Computed values

A neutral N vacancy (site 2 of 6) in YScAlN3 (space group P3m1) (48-atom cell) was studied in DFT (r2SCAN) (remark: doubtful), where its total spin magnetic moment of the cell equals 0.125 μB and its largest atomic spin magnetic moment equals 0.007 μB.

A nitrogen substitutional on oxygen (site 6 of 8) in ordered Mg₀.₂₅Cd₀.₅Zn₀.₂₅O (space group Cm) (doped with 12.5% nitrogen) was studied in MS-B86bl, where its total spin magnetic moment of the cell equals 1 μB and its largest atomic spin magnetic moment equals 0.516 μB.

A neutral arsenic-site vacancy (site 4 of 5) in GaIn₅NAs₅ (space group P1) (supercell of 24 atoms) was studied in DFT (r2SCAN) (remark: doubtful), where its total spin magnetic moment of the cell equals 0.438 μB and its largest atomic spin magnetic moment equals 0.035 μB.

Within DFT (LDA), a neutral fluorine-site vacancy (3-fold site) in RbIO₂F₂ (space group Pca2₁) (supercell of 24 atoms) is found to have a total spin magnetic moment of the cell of 1 μB and a largest atomic spin magnetic moment of 0.143 μB.

Within DFT (LDA), an antimony substitutional on cadmium in Zn₂CdSe₃ (space group P3m1) (1 of 4 replaced) (remark: doubtful: the moment doesn't fit the electron count, so bands are partly filled on this k-mesh) is found to have a total spin magnetic moment of the cell of 0.805 μB and a largest atomic spin magnetic moment of 0.148 μB.

Within PBEsol+SOC, Br substituting for Cl in AmOCl (space group P4/nmm) (1 in 8) is found to have a total spin magnetic moment of the cell of 45.17 μB, a largest atomic spin magnetic moment of 5.631 μB and a highest atom-resolved orbital moment mL in absolute value of 1.753 μB.

Within r2SCAN+rVV10, a lead substitutional on indium (site 4 of 8) in ordered InTe₀.₂₅Se₀.₅S₀.₂₅ (space group Pm) (1 of 16 replaced) (remark: doubtful: the moment doesn't fit the electron count, so bands are partly filled on this k-mesh) is found to have a total spin magnetic moment of the cell of 0.556 μB and a largest atomic spin magnetic moment of 0.071 μB.

Sn substituting for Nb in Na2TlNbO4 (space group I-42m) (1 in 4) was studied in DFT (PBEsol), where its total spin magnetic moment of the cell equals 1 μB and its largest atomic spin magnetic moment equals 0.120 μB.

A neutral V vacancy in Sr3VN3 (space group Cmcm) (28-atom cell) was studied in DFT (PBEsol), where its total spin magnetic moment of the cell equals 3 μB and its largest atomic spin magnetic moment equals 0.445 μB.

Within r2SCAN+D3(BJ), Sb substituting for Hf (4-fold site) in HfZrS3Te (space group P2/m) (1 in 4) (remark: doubtful) is found to have a total spin magnetic moment of the cell of 0.375 μB and a largest atomic spin magnetic moment of 0.054 μB.

Within r2SCAN+rVV10, a tellurium substitutional on germanium in orthorhombic CuGeO₃ (1 of 6 replaced) (remark: not the ground state) is found to have a total spin magnetic moment of the cell of 6 μB and a largest atomic spin magnetic moment of 0.710 μB.

Within optB88-vdW, a neutral aluminum-site vacancy (site 2 of 3) in ordered In₁.₅Al₁.₅N₂P (space group P1) (supercell of 24 atoms) is found to have a total spin magnetic moment of the cell of 0.938 μB and a largest atomic spin magnetic moment of 0.228 μB.

Within DFT (r2SCAN), a molybdenum substitutional on aluminum in Rh2O3(II)-type Al₂O₃ (doped with 12.5% molybdenum) is found to have a total spin magnetic moment of the cell of 3 μB.

A selenium substitutional on chlorine (site 2 of 3) in MoSCl₃ (space group P1̄) (1 of 24 replaced) was studied in mTASK, where its total spin magnetic moment of the cell equals 6.995 μB and its largest atomic spin magnetic moment equals 1.001 μB.

Within DFT (PBEsol), a neutral antimony-site vacancy in B₄PAsSb₂ (space group I4̄2m) (supercell of 32 atoms) is found to have a total spin magnetic moment of the cell of 0.999 μB and a largest atomic spin magnetic moment of 0.090 μB.

A nickel substitutional on tungsten in 2H-WSe₂ (1 of 18 replaced) was studied in DSH, where its total spin magnetic moment of the cell equals 2 μB and its largest atomic spin magnetic moment equals 1.591 μB.

A sulfur substitutional on oxygen (5-fold site) in FeLaO₃ (space group Imma) (doped with 4.17% sulfur) was studied in hybrid DFT (HSE06) (remark: doubtful: the run may have ended in a false, metastable or unconverged electronic or spin state), where its total spin magnetic moment of the cell equals 36 μB and its largest atomic spin magnetic moment equals 4.140 μB.

Within rev-vdW-DF2+U+SOC, a nitrogen substitutional on oxygen (10-fold site) in USrO₄ (space group R3̄m) (1 of 16 replaced) is found to have a total spin magnetic moment of the cell of 0.932 μB, a largest atomic spin magnetic moment of 0.463 μB and a highest atom-resolved orbital moment mL in absolute value of 0.028 μB.

A neutral lead-site vacancy (site 2 of 2) in CdPb₃SeTe₃ (space group Pmmm) (supercell of 32 atoms) was studied in r2SCAN+rVV10 (remark: doubtful: the moment doesn't fit the electron count, so bands are partly filled on this k-mesh), where its total spin magnetic moment of the cell equals 0.904 μB and its largest atomic spin magnetic moment equals 0.096 μB.

A sulfur substitutional on oxygen (site 1 of 2) in IrSr₃O₆ (space group R3̄) (1 of 24 replaced) was studied in vdW-DF (remark: not the ground state), where its total spin magnetic moment of the cell equals 12 μB and its largest atomic spin magnetic moment equals 1.505 μB.

A bismuth substitutional on cadmium (site 5 of 6) in Cd₆MgSe₃Te₄ (space group R3m) (1 of 18 replaced) was studied in DFT (PBEsol) (remark: doubtful), where its total spin magnetic moment of the cell equals 0.333 μB and its largest atomic spin magnetic moment equals 0.096 μB.

A bismuth substitutional on tellurium (site 6 of 7) in ordered W₀.₅Mo₀.₅S₀.₂₅Te₁.₇₅ (space group P1) (1 of 14 replaced) was studied in rVV10 (remark: doubtful: it relaxed to a cell whose proportions differ from the given one's by over 8%), where its total spin magnetic moment of the cell equals 0.521 μB and its largest atomic spin magnetic moment equals 0.093 μB.

V substituting for Ge in AgTlGeF6 (space group F-43m) (1 in 4) was studied in DFT (PBEsol), where its total spin magnetic moment of the cell equals 1 μB and its largest atomic spin magnetic moment equals 0.782 μB.

Within WC, a chromium substitutional on aluminum (site 2 of 3) in Al₄CO₄ (space group Cmc2₁) (1 of 24 replaced) is found to have a total spin magnetic moment of the cell of 3 μB and a largest atomic spin magnetic moment of 2.682 μB.

P substituting for Si (site 4 of 4) in TiSi4C5 (space group Cm) (1 in 12) was studied in DFT (PBEsol) (remark: doubtful), where its total spin magnetic moment of the cell equals 0.140 μB and its largest atomic spin magnetic moment equals 0.021 μB.

A neutral oxygen-site vacancy in PtMnBaO₆ (space group P312) (supercell of 27 atoms) was studied in DFT (PBEsol), where its total spin magnetic moment of the cell equals 5 μB and its largest atomic spin magnetic moment equals 1.837 μB.

A bromine substitutional on selenium (site 3 of 3) in CdCu₂GeSe₄ (space group Pmn2₁) (1 of 16 replaced) was studied in DFT (PBEsol) (remark: doubtful: the moment doesn't fit the electron count, so bands are partly filled on this k-mesh), where its total spin magnetic moment of the cell equals 0.777 μB and its largest atomic spin magnetic moment equals 0.131 μB.

Within DFT (r2SCAN), a neutral native copper interstitial in RhCuF₆ (space group P3̄1c) (supercell of 48 atoms) is found to have a total spin magnetic moment of the cell of 11 μB and a largest atomic spin magnetic moment of 1.013 μB.

Within DFT (PBEsol), Cd substituting for Sc in ScBi2InO6 (space group R3) (14.3% Cd) (remark: doubtful: the moment doesn't fit the electron count, so bands are partly filled on this k-mesh) is found to have a total spin magnetic moment of the cell of 0.590 μB and a largest atomic spin magnetic moment of 0.030 μB.

A hafnium substitutional on lutetium in RuLuNaH₆ (space group F4̄3m) (1 of 4 replaced) was studied in LDA (VWN) (remark: doubtful), where its total spin magnetic moment of the cell equals 0.001 μB and its largest atomic spin magnetic moment equals 0.000 μB.

Within r2SCAN+rVV10, Mn substituting for W in 2H-WTe2 (space group P63/mmc) (1 in 8) is found to have a total spin magnetic moment of the cell of 1 μB and a largest atomic spin magnetic moment of 3.451 μB.

Within optB88-vdW, S substituting for Cl in Cs2OsO2Cl4 (space group I4/mmm) (6.25% S) is found to have a total spin magnetic moment of the cell of 1 μB and a largest atomic spin magnetic moment of 0.565 μB.